Ag₅Cu₂ (#12) by PET-OMat-S (machine-learned potential) (remark: without LO-TO splitting) => highest zone-center phonon frequency 171 cm-1
AlHg₂AgS₄ (#121) by r2SCAN+D4 => formation energy -0.6 eV/atom